DFT results

orthorhombic Be2GeS4 (space group Pmn2_1); DFT (r2SCAN); shear modulus μ: 44 GPa; Young's modulus E: 104 GPa
tetragonal BMo2 (space group I4/mcm); DFT (r2SCAN); shear modulus μ: 159 GPa; Young's modulus E: 406 GPa
orthorhombic AsHgP (space group Pna2_1); r2SCAN+rVV10; shear modulus μ: 25 GPa; Young's modulus E: 65 GPa
Cs7LiPb8 (space group C2/c); r2SCAN+rVV10; shear modulus μ: 6 GPa; Young's modulus E: 15 GPa
trigonal bismuth nickel tantalum oxide (Bi3Ni2TaO9) (space group P3c1); r2SCAN+U; shear modulus μ: 41 GPa; Young's modulus E: 109 GPa
rhombohedral zinc beryllium selenide (Zn3BeSe4) (space group R3m); DFT (r2SCAN); shear modulus μ: 33 GPa; Young's modulus E: 86 GPa
tetragonal F4LiMoO (space group P4/n); r2SCAN+U+rVV10; shear modulus μ: 19 GPa; Young's modulus E: 47 GPa
Mg2CdAs2 (space group I41/acd); DFT (r2SCAN); shear modulus μ: 25 GPa; Young's modulus E: 66 GPa
orthorhombic rhodium vanadium oxide (RhVO4) (space group Cmm2); r2SCAN+U; shear modulus μ: 71 GPa; Young's modulus E: 193 GPa
C2H4B7N7 (space group Pm); r2SCAN+rVV10; shear modulus μ: 75 GPa; Young's modulus E: 184 GPa
rhombohedral barium lanthanum titanium oxide (Ba3LaTi4O12) (space group R32); DFT (r2SCAN); shear modulus μ: 110 GPa; Young's modulus E: 275 GPa
cubic ordered Mg3As0.5P1.5 (space group Ia-3); DFT (r2SCAN); shear modulus μ: 35 GPa; Young's modulus E: 87 GPa
hexagonal P2Sc3Te (space group P6_3/mmc); r2SCAN+rVV10; shear modulus μ: 65 GPa; Young's modulus E: 157 GPa
rhombohedral Na2S3ScSeY (space group R3m); DFT (r2SCAN); shear modulus μ: 34 GPa; Young's modulus E: 83 GPa
orthorhombic hafnium oxide (Hf2O) (space group Pnnm); DFT (r2SCAN); shear modulus μ: 119 GPa; Young's modulus E: 294 GPa
HfTi2B6 (space group C2/m); r2SCAN+rVV10; shear modulus μ: 260 GPa; Young's modulus E: 585 GPa
tetragonal gallium phosphide (GaP) (space group P4_2/mnm); DFT (r2SCAN); shear modulus μ: 41 GPa; Young's modulus E: 104 GPa; vs observed: GaP (zincblende, F-43m): shear modulus = 58 GPa (isotropic polycrystal average), Young's modulus = 142.9 GPa (isotropic polycrystal average)
tetragonal ordered Sn0.5Ge0.5S2 (space group I-42m); r2SCAN+rVV10; shear modulus μ: 15 GPa; Young's modulus E: 38 GPa
tetragonal Sc-Nb-Ni compound ScNb7Ni2 (space group P4/mmm); DFT (r2SCAN); shear modulus μ: 32 GPa; Young's modulus E: 90 GPa
orthorhombic niobium vanadium oxide (Nb5V4O12) (space group Pmn2_1); r2SCAN+U; shear modulus μ: 117 GPa; Young's modulus E: 287 GPa
monoclinic O11Sc2Si4 (space group C2); DFT (r2SCAN); shear modulus μ: 65 GPa; Young's modulus E: 164 GPa
CdP2 (space group Pna21); r2SCAN+rVV10; shear modulus μ: 30 GPa; Young's modulus E: 77 GPa
orthorhombic barium zinc tin sulfide (BaZnSnS4) (space group Ama2); r2SCAN+rVV10; shear modulus μ: 19 GPa; Young's modulus E: 49 GPa
trigonal sodium strontium nitride (Na2Sr2N) (space group P-3m1); r2SCAN+rVV10; shear modulus μ: 7 GPa; Young's modulus E: 18 GPa
tetragonal strontium lanthanum bismuth telluride (Sr4LaBiTe4) (space group I4/m); DFT (r2SCAN); shear modulus μ: 24 GPa; Young's modulus E: 58 GPa
triclinic magnesium vanadium oxide (MgV3O6) (space group P1); r2SCAN+U; shear modulus μ: 63 GPa; Young's modulus E: 158 GPa
half-Heusler GeNiTi (space group F-43m); r2SCAN+rVV10; shear modulus μ: 96 GPa; Young's modulus E: 241 GPa
rhombohedral sodium gallium oxide (Na2Ga11O17) (space group R-3m); DFT (r2SCAN); shear modulus μ: 53 GPa; Young's modulus E: 138 GPa
orthorhombic Al2Fe2O9Sb2 (space group Pbam); r2SCAN+U; shear modulus μ: 56 GPa; Young's modulus E: 144 GPa
tetragonal lutetium rhodium nitride (Lu6RhN4) (space group I4/mmm); DFT (r2SCAN); shear modulus μ: 97 GPa; Young's modulus E: 238 GPa
orthorhombic tantalum hydride (Ta3H2) (space group Cccm); r2SCAN+rVV10; shear modulus μ: 68 GPa; Young's modulus E: 186 GPa
NaScIrH6 (space group F-43m); DFT (r2SCAN); shear modulus μ: 34 GPa; Young's modulus E: 87 GPa